Simulation summary

crystal, space group, theory, ΔEf [eV/atom]
laitakarite (Bi4Se2S), -, r2SCAN+D3(BJ), -0.32
MnFeNiGa, F-43m, r²SCAN, -0.15